Computed values

HSE06 on r2SCAN geometries gives an O atom (bonded to 1 Ga and 2 Zn; 2.91 Å from the defect) at an O vacancy holding one H (charge +1; as H on metal; the missing O was bonded to 1 Ga and 3 Zn; nearest metals Ga at 1.9 Å, Zn at 2.1 Å, Zn at 2.7 Å, Ga at 2.8 Å and Zn at 3.1 Å) in amorphous GaZnO_x (Ga/Zn = 1/1) (remark: such values missed their lab check; a learned potential made the glass) a nuclear quadrupole coupling constant C_Q of ¹⁷O of 4.01 MHz.

optB88-vdW//rev-vdW-DF2 gives the reaction Ru(dmpd)2* → Ru(CH3C(CH)CHC(CH2)CH3)(dmpd)* + H* on Ru(10-15) precovered with 5.9 CO per nm² (1.69 nm² cell, dmpd: 2,4-dimethylpentadienyl) (remark: the same calculation in rev-vdW-DF2 missed its lab check on clean surfaces' barriers) an activation energy (E$_{a}$) relative to the adsorbed reactant state of 0.05 eV.